Calculated properties

TlInAsBr in Fmmm (+1% biaxial strain in the (100) plane) was studied in PBEsol, where its lattice parameter along the a axis equals 7.009 Å, its cell parameter along the b axis equals 10.94 Å, its lattice parameter c equals 11.76 Å, its mass density equals 6.986 g/cm^3, its mean nearest-neighbour distance equals 2.851 Å and its minimum distance from As to its nearest neighbors equals 2.647 Å.
Within PBE0@PBE, Sn2GeSeTe2 in P3m1 (+4.5% shear deformation between [1-100] and [0001]) is found to have a calculated min. direct gap of 0.991 eV.
ordered MoS1.5Te0.5 in P-6m2 ((0001) in-plane biaxial strain of +1%) was studied in PBE+D3(BJ), where its cell volume per atom equals 19.1 A^3/atom.
Within optB88-vdW, Fe3NiB4 in Pm (+2.4% biaxial strain in (010), no Poisson relaxation) is found to have a magnetic moment of 0.33 μB per atom.